When SrNiCuGa in R3m, No. 160 is calculated with SCAN, the energy of formation is -0.35 eV/atom.
We ran DFT (PBEsol) on Ni2Cu3 in R-3m, No. 166 and found that its lowest optical phonon at the zone centre (negative if imaginary) is 77.33 cm⁻¹.